Calculated properties

According to r2SCAN+rVV10, C8H6F3IO6S (P-1) has an average atomic basin volume of carbon from Bader analysis of 9.1 Å3, an average atomic basin volume of hydrogen from Bader analysis of 4.5 Å3, an average atomic basin volume of oxygen from Bader analysis of 17.3 Å3, an average atomic basin volume of sulfur from Bader analysis of 4.9 Å3, an average atomic basin volume of iodine from Bader analysis of 31.4 Å3 and an average atomic basin volume of fluorine from Bader analysis of 14.7 Å3. At the r2SCAN shifted to the HSE06 gap level, Ag2NaHCl4 (Fmm2, No. 42) shows a threshold energy for direct absorption of 1 per micrometer of 4.99 eV, a calculated optical absorption onset relative to Eg of 2.32 eV, a threshold energy for direct absorption of 10 per micrometer of 5.19 eV, a 589 nm absorption coefficient due to k-conserving transitions of 0.00 per μm and a η_max of an ideal 0.5 μm thick solar cell (direct transitions only) of 0.0 %. At the DFT-HSE06 level, ReSr3O6 (P2_1/c, No. 14) shows a max abs(m) in Re atomic spheres of 0.44 μ_B. According to DFT-r2SCAN, ZnSrRbF6 (Imma, No. 74) has an avg. Bader charge (Rb) of 0.93 e, an avg. Bader charge (Sr) of 1.73 e, an avg. Bader charge (Zn) of 1.72 e and an avg. Bader charge (F) of -0.73 e. According to r2SCAN+U, Pd2NiRb2O6 (C2/m, No. 12) has a calculated smallest valence-to-conduction band separation at the same k-point of 1.59 eV. At the DFT-r2SCAN level, Ce2UPu3N6 (C2/m) shows an absolute value of the spin moment μS at the Ce site (SOC included) of 0.49 μ_B, an absolute value of the spin moment μS at the U site (SOC included) of 0.66 μ_B, an absolute value of the spin moment μS at the Pu site (SOC included) of 4.17 μ_B and a total spin magnetic moment with spin-orbit coupling of 0.65 μB per formula unit. According to r2SCAN+rVV10, C17H16BrNO (P2_1, No. 4) has a C 2p electron count per atom (filled states) of 2.7, an occupied C 2p band center relative to the valence band maximum of -5.53 eV, a H 1s electron count per atom (filled states) of 0.7, an occupied H 1s band center relative to the valence band maximum of -6.27 eV, an O 2p electron count per atom (filled states) of 4.6 and an occupied O 2p band center relative to the valence band maximum of -4.54 eV. According to DFT-r2SCAN, Au2PdBa6 (P2_1/c, No. 14) has a density of states at the Fermi level with spin-orbit coupling of 0.84 per eV per atom. According to r2SCAN with spin–orbit coupling, Au2CuRbS2 (C2/m, No. 12) has a r2SCAN+SOC band gap of 1.29 eV. At the DFT-r2SCAN level, ZnHgMgF6 (P-31c, No. 163) shows a calculated lowest direct energy gap with spin–orbit effects of 2.85 eV. At the r2SCAN+U level, CaZnMn(AsO4)2(OH)·H2O (P1) shows a mh* (15° from b*) of 17 m_e, a hole effective mass at 13° from the c axis of 30 m_e and a hole effective mass at 14° from the normal to the bc plane of 49 m_e. At the r2SCAN+U level, Mn3AgO8 (C2/m, No. 12) shows a μ0M of 0.47 T and a spin polarization at the Fermi level of 100 %.